SevenNet-0 (machine-learned potential) predicts that substitutional hafnium on the cobalt site (Hf_{Co}) in L12 TaCo3 (substituted fraction x = 1/24) has a substitutional energy of 0.5 eV.
r2SCAN+D3(BJ) predicts that substitutional tungsten on the palladium site (W_{Pd}) (next to 5 Pd and 5 Ti) in Ti3Pd5 (P4/mmm) (substituted fraction x = 1/20) has a substitutional energy of 3.0 eV.
r2SCAN gives C substituting for O in LaSnO (P4/nmm) (1 in 8) a substitutional energy of 8.2 eV.
r2SCAN+rVV10 predicts that S substituting for Se (site 7 of 8) in Ta2WMoSe8 (P1) (1 in 16) has a substitutional energy of -0.7 eV.
PBEsol predicts that Mo substituting for Zn in kesterite Cu2ZnGeS4 (I-4) (1 in 4) has a substitutional energy of 2.2 eV.
vdW-DF2 gives Sb substituting for Si (next to 4 Hf and 4 Si) in HfSi2 (C2/c) (1 in 20) (remark: doubtful: it includes the strain energy of another functional's geometry) a substitutional energy of 1.2 eV.
PET-OMat-S (machine-learned potential) predicts that substitutional lead on the aluminum site (Pb_{Al}) (site 2 of 3) in La2PtCu3Al4 (C222) (substituted fraction x = 1/12) has a substitutional energy of 0.6 eV.
HSE06 gives substitutional selenium on the sulfur site (Se_{S}) (site 2 of 2) in La8As3PS4 (R-3m) (substituted fraction x = 1/8) (remark: doubtful: it includes the strain energy of another functional's geometry) a substitutional energy of 0.3 eV.
LDA gives substitutional zinc on the indium site (Zn_{In}) (site 1 of 2) in In2PbBr6 (R3) (substituted fraction x = 1/8) (remark: doubtful: it includes the strain energy of another functional's geometry) a substitutional energy of 0.8 eV.
PET-OMAD-S (machine-learned potential) gives Mg substituting for Ag in SrAg3Al2 (P6/mmm) (1 in 18) a substitutional energy of 0.3 eV.
PET-MAD-S 1.6 (machine-learned potential) predicts that substitutional mercury on the sodium site (Hg_{Na}) (site 2 of 2) in Na2TaBiO6 (R3) (substituted fraction x = 1/8) has a substitutional energy of 3.0 eV.
PET-OMat-S (machine-learned potential) gives substitutional tin on the gallium site (Sn_{Ga}) (site 1 of 2) in Ga2AlN3 (P31m) (substituted fraction x = 1/12) a substitutional energy of 2.1 eV.
PBEsol predicts that C substituting for Se in stannite Cu2CdSnSe4 (I-42m) (1 in 16) has a substitutional energy of 4.0 eV.
PBEsol predicts that substitutional selenium on the tellurium site (Se_{Te}) (site 1 of 2) in Y6PtTe3S2 (C2/m) (substituted fraction x = 1/12) has a substitutional energy of -0.8 eV.
PET-OMat-S (machine-learned potential) predicts that substitutional tin on the bismuth site (Sn_{Bi}) in LaIn2BiTe4 (P2/m) (substituted fraction x = 1/4) has a substitutional energy of -0.3 eV.
r2SCAN+D3(BJ)-ATM predicts that substitutional aluminum on the beryllium site (Al_{Be}) in strontium fluoroberyllate (P21/c) (substituted fraction x = 1/8) (remark: doubtful: it includes the strain energy of another functional's geometry) has a substitutional energy of 2.7 eV.